FeGaS₃ (space group #8) by HSE06 → computed band gap 2.07 eV
RbKNa₄P₂ (space group #123) by HSE06 → computed band gap 1.65 eV
SiBN₂H (space group #4) by HSE06 → computed band gap 5.74 eV
SrCa₃Sn₂ (space group #224) by r²SCAN → computed band gap 0.75 eV
CaSc₂ZrN₄ (space group #139) by r²SCAN → computed band gap 0.30 eV
antimony(III) oxide (space group #110) by HSE06 → computed band gap 3.82 eV; vs measured: Sb2O3 (senarmontite, Fd-3m): band gap = 4.2 eV
BaCaI₄ (space group #19) by HSEsol → computed band gap 4.62 eV
NbS₄ (space group #12) by HSEsol → computed band gap 1.71 eV
Mg₃ScBN₄ (space group #63) by HSE06 → computed band gap 1.32 eV
CrAl8 (space group P-31m) by r²SCAN → computed band gap 0.00 eV
KAc₃SnS₇ (space group #173) by r2SCANh → computed band gap 3.31 eV
Rb2FeI3Br (space group P2) by r2SCAN+U → computed band gap 2.71 eV
RhSn4 (space group Im-3m) by r²SCAN → computed band gap 0.00 eV
BaAg2S2 (space group P-3m1) by HSE06 → computed band gap 1.97 eV
Mn₂Hg₁₅O₃ (space group #1) by r²SCAN → computed band gap 0.00 eV
RbHgNbF6 (space group F-43m) by DD-r2SCANH with spin-orbit coupling → computed band gap 5.84 eV